DFT results

At the BEEF-vdW level, the (100) face of LaTaGe (#129) (6.1 Å thin film) (remark: doubtful: it includes the strain energy of another functional's geometry) shows a γ_surf of 1.57 J m⁻².